formula & symmetry & system & method & remark & result \\
\hline
the gas-phase dissociative ionization e⁻ + IBr → I + Br⁺ + 2 e⁻ & - & - & CCSD(T)//ωB97X-D3(BJ) & not checked against measurements & thermochemical threshold energy at 0 K 13.35 eV \\
a-InGaZnO (In:Ga:Zn = 3:1:2) & - & In atom (neighbours O at 2.05, 2.06, 2.19, 2.30 and 2.32 Å; nearest metal Zn at 2.94 Å), defect-free, quenched sample 1 & r²SCAN & not checked against measurements; a learned potential made the glass & initial-state In 1s binding-energy shift (relative to its element's mean in the defect-free film) 0.31 eV \\
[B(C₆H₄O₂)(OH)₂]⁻(aq) & - & tetrahedral, singlet, ligand bound by 2 phenolic O; ligand, in any protonation state: catecholate & B3LYP-D4/C-PCM with 12 explicit outer waters & - & mean bond length from B to the ligand's phenolic O 1.524 Å; mean bond length from B to hydroxide 1.444 Å; number of hydrogen bonds donated to the outer waters 2; number of hydrogen bonds accepted from the outer waters 5 \\
rhodium (Rh) & Fm-3m, No. 225 & freestanding 3.08 nm (111) film, 14 atomic layers, 300 K, current along [1-21] & PBEsol + non-self-consistent spin-orbit coupling on rescaled r2SCAN geometries & not checked against measurements; functionals differ widely on its moments & ballistic conductance per width (Fermi level shifted by -0.2 eV) 73.8 G₀/nm; ballistic conductance per width (Fermi level shifted by -0.1 eV) 71.6 G₀/nm; ballistic conductance per width (Fermi level shifted by +0.1 eV) 71.3 G₀/nm; ballistic conductance per width (Fermi level shifted by +0.2 eV) 71.6 G₀/nm \\
an extra Sn atom in amorphous Cu50Ta50 & - & relaxed from the largest voids, mean over sites & r²SCAN & this method missed its lab check; a learned potential made the glass; other atoms move most in some hops; single hops understate the barrier to diffusion & barrier of the easiest single hop 1.24 eV \\
Al1 Ca1 Pt1 & Pnma, No. 62 & r2SCAN structure, axes b < a < c & LAK & - & mean Fermi velocity 5.81 ×10⁵ m/s \\
diamond cubic Si & Fd-3m & Al on Si's site next to C on Si's site, charge -1, C3v symmetry, local vibrational mode: the highest of 2, 2-fold degenerate & RPBE at r2SCAN's lattice & - & harmonic wavenumber (64-site cell, one k-point) 625 cm-1 \\
Al₂O₃ film on the Al₀.₂₅Ga₀.₇₅N(0001) substrate & - & Al atom (bonded to 3 O at 1.75 to 1.85 Å and 1 Al at 2.66 Å; 1.7 Å from the defect's centre; 4.6 Å into the amorphous Al2O3 from the interface at the Ga face (0001) of Al0.25Ga0.75N) at an O vacancy (charge 0; 4.8 Å into the amorphous Al2O3 from the interface at the Ga face (0001) of Al0.25Ga0.75N) in a stack & r2SCAN ΔSCF on HSE06 geometries & atoms' shifts narrowly missed their lab check; one small model of the interface; the glass has partly ordered; atoms move off their sites; the frozen core made Al's shifts 12% off in test molecules; includes this model's interface dipole & core-level Al 2p binding-energy shift (relative to the mean line inside the Al0.25Ga0.75N without the defect) 0.19 eV \\
β-silicon nitride & - & Sb replacing Si, net spin 1 μB at charge -2 and 0 μB at charge -3 & HSE & it has rearranged away from the named sites; such values missed their lab check & relaxation energy (charge -2, from the geometry of charge -3) 1.49 eV; relaxation energy (charge -3, from the geometry of charge -2) 1.19 eV \\
amorphous In-Zn oxide (In:Zn = 5:1) & - & In atom (bonded to 6 O; 2.54 Å from the defect) (the lower in shift of 2 such) at interstitial H (charge +1; as a hydroxyl; nearest metals Zn at 2.2 Å, In at 2.5 Å, In at 2.5 Å, Zn at 2.7 Å and In at 2.8 Å) & r²SCAN & not checked against measurements; a learned potential made the glass; without the cell's charged background, about 0.2 eV higher per unit of positive charge; with the core hole its sign may differ & initial-state In 1s binding-energy shift (relative to its element's mean in the defect-free film) -0.48 eV; initial-state In 1s binding-energy shift (relative to the same atom without the defect) 0.13 eV \\
bixbyite indium oxide & - & Si replacing In next to an O interstitial, charge 0, spin 1/2, on the In site with 6 O at a mean 2.19 Å, about C1 symmetry & DD-PBE0 on HSE06 geometries & this charge is never the stable one & net spin on all the In atoms -0.02 electrons; net spin on all the O atoms 1.01 electrons; net spin on all the Si atoms 0.01 electrons \\
indium zinc oxide (amorphous, 1 In per 1 Zn) & - & Zn atom (bonded to 4 O at 1.97 to 2.05 Å), defect-free, quenched sample 4 & HSE06 on r2SCAN geometries & such values missed their lab check; a learned potential made the glass; the sign means little, as η is near 1 & quadrupole coupling C_Q of ⁶⁷Zn 13.2 MHz \\